Computed values

Compound & Case & Functional & Remark & ∠(Cl–Mo–S)_max [°] \\
\hline
gaseous MoCl5(SMe2)⁺ & singlet, cation of: pentachloro(dimethyl sulfide)molybdenum & ωB97X-D3(BJ) & a ground state's spin is unsure & 177 \\